{"formula": "hexagonal Be4CuP3", "sg": "P-6m2, no. 187", "case": "at 1 GPa", "xc": "DFT (PBE)", "electronic density of states near the Fermi level (within about 0.2 eV) [states/eV per atom]": 0.367}
{"formula": "rock-salt VN", "sg": "Fm-3m", "xc": "SCAN", "electronic density of states near the Fermi level (within about 0.2 eV) [states/eV per atom]": 0.821}
{"formula": "tetragonal SnPbO2S", "sg": "P4/mmm, no. 123", "xc": "r2SCAN meta-GGA", "remark": "doubtful", "electronic density of states near the Fermi level (within about 0.2 eV) [states/eV per atom]": 0.026}
{"formula": "TiMo4", "sg": "R-3m", "case": "at 6 GPa", "xc": "PW91", "electronic density of states near the Fermi level (within about 0.2 eV) [states/eV per atom]": 0.889}
{"formula": "orthorhombic ordered VSi0.75Ge0.25", "sg": "Pmmm, no. 47", "xc": "TPSS", "electronic density of states near the Fermi level (within about 0.2 eV) [states/eV per atom]": 0.710}
{"formula": "tetragonal Pd2YB2C", "sg": "I4/mmm, no. 139", "case": "on the lattice of YNi2B2C", "xc": "DFT (PBEsol)", "electronic density of states near the Fermi level (within about 0.2 eV) [states/eV per atom]": 0.350, "intraband plasma frequency ωp (isotropic average) [eV]": 5.275, "free-carrier plasma energy in the ab plane [eV]": 5.001, "Drude plasma energy ħω_p along the c axis [eV]": 5.784, "ρ × λ (directional average) [10⁻¹⁶ Ω m²]": 10.63, "resistivity–mean free path product in the basal plane [10⁻¹⁶ Ω m²]": 11.30}
{"formula": "tetragonal WO2", "sg": "P42/mnm, no. 136", "case": "on the lattice of HfO2", "xc": "r2SCAN meta-GGA", "electronic density of states near the Fermi level (within about 0.2 eV) [states/eV per atom]": 0.823}
{"formula": "hexagonal Pt2Mn3Mo3", "sg": "P-6m2, no. 187", "xc": "DFT (PBE)", "electronic density of states near the Fermi level (within about 0.2 eV) [states/eV per atom]": 0.966}
{"formula": "Au5Bi", "sg": "R32", "xc": "DFT (PBE)", "remark": "doubtful", "electronic density of states near the Fermi level (within about 0.2 eV) [states/eV per atom]": 0.248}
{"formula": "hexagonal HfTaSe4", "sg": "P-6m2, no. 187", "xc": "vdW-DF-cx", "electronic density of states near the Fermi level (within about 0.2 eV) [states/eV per atom]": 0.530}
{"formula": "rhombohedral Nb2Ti3N5", "sg": "R-3m, no. 166", "case": "-0.8% biaxial strain in the (10-10) plane", "xc": "DFT (PBEsol)", "electronic density of states near the Fermi level (within about 0.2 eV) [states/eV per atom]": 0.414, "E_strained − E_unstrained [meV atom⁻¹]": 2.291, "mean in-plane normal stress in the tension-positive convention [GPa]": -4.568}
{"formula": "tetragonal NiCoFe", "sg": "I4mm, no. 107", "case": "-1% biaxial strain in the (100) plane", "xc": "DFT (PBE)", "electronic density of states near the Fermi level (within about 0.2 eV) [states/eV per atom]": 1.110, "average electron speed at the Fermi level [10⁵ m/s]": 2.620, "spin polarization around the Fermi energy [%]": -69.27, "maximum local spin moment [Bohr magnetons]": 2.589, "E_strained − E_unstrained [meV atom⁻¹]": 2.088, "mean in-plane normal stress in the tension-positive convention [GPa]": -3.101}